With ωB97M-V//r²SCAN+rVV10, we obtain for the reaction Zr(C2H5)3* + F* → Zr vacancy + ZrF(C2H5)3(g) at a top Zr atom (originally bonded to 6 F; already out on the surface, 6.4 Å from its lattice site) on fluorinated m-ZrO2(-111) with 18.0 F/nm² (in a rebuilt form of the surface, 1.33 nm² cell) (remark: not checked against measurements; the last uptake includes an O atom's return to its site; the surface has many rebuilt forms, and lower ones may exist; the surface is metastable, as it has a lower form) an energy required for desorption of the etch product of 2.62 eV.